compound	theory	remark	result
cyclo[C(C)CHCHC(CC)CHCH]_ad → CHCHC(CC)CHCHCC_ad on the (0001) surface of Ru	harmonic transition-state theory on r2SCAN+rVV10//rev-vdW-DF2	the same calculation in rev-vdW-DF2 missed its lab check on barriers	log10 of the forward rate constant in s⁻¹ (200 °C) 0.8; log10 of the forward rate constant in s⁻¹ (300 °C) 3.0; log10 of the forward rate constant in s⁻¹ (400 °C) 4.6; log10 of the backward rate constant in s⁻¹ (300 °C) 6.4
reaction Mo(CH2CHCH2)Cp(CO)* → Mo(CH2CHCH2)(Cp)* + CO* on Mo(111)	harmonic transition-state theory on optB88-vdW//rev-vdW-DF2	the same calculation in rev-vdW-DF2 missed its lab check on barriers	log10 of the forward rate constant in s⁻¹ (200 °C) 12.8; log10 of the forward rate constant in s⁻¹ (300 °C) 12.8; log10 of the forward rate constant in s⁻¹ (400 °C) 12.8